ωB97X-D3(BJ) run on gaseous Si(vinyl)F, name: fluoro(vinyl)silicon finished: zero-point energy = 1.218 eV, lowest harmonic vibrational wavenumber = 93 cm⁻¹, highest harmonic frequency ω_max = 3208 cm⁻¹
r2SCAN run on a-Ga2O3, Ga atom (with a share of the trapped electrons; neighbours O at 1.86, 1.90 and 1.98 Å; nearest metal Ga at 2.36 Å; 3.91 Å from the defect) at an O vacancy holding one H (charge -1; as H on metal; the missing O was bonded to 3 Ga; nearest metals Ga at 1.6 Å, Ga at 1.9 Å, Ga at 2.4 Å, Ga at 3.2 Å and Ga at 3.5 Å) (remark: a learned potential made the glass; metals trap two of the electrons, and in HSE06 such forms are almost never as stable as charge +1) finished: excess s-electron population in the atomic sphere over that of the same atom in the absence of the defect = 0.11
HSE06 on r²SCAN+rVV10 geometries run on HfO2, tetragonal, S.G. P42/nmc, coherent with the (001) plane of the polar phase at -3% biaxial strain, in its own most stable orientation (remark: not checked against measurements) finished: ΔE_HOMO relative to the polar Pca2_1 film, aligned at the anions = -0.12 eV, conduction band minimum relative to that of the polar Pca21 film (aligned at the anions) = 0.05 eV
ωB97M-V//ωB97X-D3(BJ) run on gaseous 4-NCC6H4NH2, name: 4-aminobenzonitrile (remark: more diffuse functions might bind the anion more; the ion is at best metastable) finished: contribution of carbon 2p atomic orbitals to the molecular orbital holding the excess electron in the relaxed anion = 80 %, contribution of nitrogen 2p atomic orbitals to the molecular orbital holding the excess electron in the relaxed anion = 12 %, share of the attached electron's orbital in the relaxed anion not accounted for by the isolated atoms' occupied shells = 5 %, r.m.s. radius of the attached electron's orbital in the geometry-optimised anion = 2.5 Å
optB88-vdW//rev-vdW-DF2 run on cyclo[C(CHC)CHCHCHCH] adsorbed on Ru(0001) precovered with 2.0 CN per nm², 1.02 nm² cell (remark: the same calculation in rev-vdW-DF2 missed its lab check on clean surfaces) finished: reaction energy of formation from gaseous CH4 and gaseous H2 = 5.71 eV, ΔΔE_ads vs. clean surface (positive = weaker binding) = -0.06 eV
ωB97M-V//r²SCAN+rVV10 run on otherwise H-covered 4H-SiC(0001) with bilayer steps, reaction C2H4(g) → C2H4* (addition to dangling bonds; one C atom bonds to each site) at two neighbouring atoms of a step's edge (bare C and bare C), 2.62 nm² cell (remark: r2SCAN+rVV10 missed its lab check on barriers; a spin crossing wasn't calculated; a structure isn't fully relaxed; its electronic state is in doubt) finished: activation barrier from the adsorbed state = 0.45 eV, TS energy vs. separated reactants = 0.16 eV, reverse activation barrier Ea(rev) = 3.71 eV, ΔE‡_overall, largest rise from any state to a subsequent one = 0.45 eV
r²SCAN on r²SCAN+rVV10 geometries run on am-SiO2 with a surface OH concentration of 4.1 per nm², intact adsorbed trimethyl(pyrrolidino)silane, θ = 0.69 nm⁻² (remark: one small patch, and a learned potential made the glass; the surface is metastable, as it has a lower form; at best metastable, as a reacted form is lower) finished: change in the vacuum energy level from the adsorbate-free to the adsorbate-covered surface = -0.54 eV
r2SCAN run on amorphous indium gallium zinc oxide with an atomic ratio of In:Ga:Zn = 2:3:1, O atom (bonded to 2 Ga and 2 Zn; 2.54 Å from the defect) at an O vacancy holding two H (charge 0; as two H on metals; the missing O was bonded to 1 In and 2 Ga; nearest metals Ga at 1.8 Å, In at 2.1 Å, Ga at 2.5 Å, Zn at 3.3 Å and Ga at 3.4 Å) (remark: not checked against measurements; a learned potential made the glass; with the core hole its sign may differ) finished: O 1s binding energy shift without final-state effects, relative to the O average in the defect-free film = -0.14 eV, initial-state O 1s core-level shift (CLS) from the same atom's binding energy in the pristine structure = -0.23 eV
r²SCAN+rVV10 run on Gd substituting for Hf at the 180° domain wall on (010) in ferroelectric orthorhombic (Pca2_1) Hf0.5Zr0.5O2, tetragonal pattern preserved, polar layers aligned, layered cation ordering alternating along c, charge state -1, defect at (0, 0, 0) in the nonpolar parent cell, one defect per 53 Å² of wall area (remark: not checked against measurements; the wall is held partway through a step, so it depends on the defects' spacing; uncorrected for its images' field, which can attract the wall) finished: defect–wall interaction energy, with attraction counted as positive = 0.146 eV
HSE06 (partly with r²SCAN force constants) + T-matrix and Boltzmann transport run on hexagonal GaN, Sn_Ga defect, charge state +1, free-carrier scattering neglected, defect concentration 1 × 10²⁰ cm⁻³, directionally averaged (remark: the same calculation in r2SCAN missed its lab check on dopants that give free carriers; the defect's scattering is probably a little low) finished: κ_lat at room temperature with boundary scattering (L = 20 nm) = 18.4 W/mK, κ_lat at room temperature with boundary scattering (L = 100 nm) = 44.7 W/mK, κ_lat at room temperature with boundary scattering (L = 1000 nm) = 92.6 W/mK
rev-vdW-DF2//r²SCAN+rVV10 run on rearranged form of bare β-Si3N4(0001), after replacing 2 N by 3 O at 5.3 places per nm², reaction 2 N(surface) + 3 H2O(g) → 3 O(surface) + 2 NH3(g), 1.50 nm² supercell (remark: not checked against measurements; a rebuilt layer, which a real surface needn't reach; its edge-sharing tetrahedra may be unusually reactive; the slab may be too thin) finished: integral reaction energy at this coverage, averaged from zero coverage = -4.81 eV, avg. reaction energy, initial coverage 4.0 nm⁻², final coverage as stated = -3.92 eV
r²SCAN + Landauer transport run on Ru_Al substitution at the Σ3 (112)[1-10] STGB in CsCl-type RuAl, number of solute atoms per unit GB area = 2.29 nm⁻² (remark: this method missed its lab check on pure metals' clean boundaries; may not be converged) finished: added area-specific resistance vs. the undoped boundary = 0.479 fΩ m², area-normalized resistance = 1.13 fΩ m², average reflection probability R = 60.8 %, Landauer conductance per unit area = 0.5360 ×10¹⁵ S/m²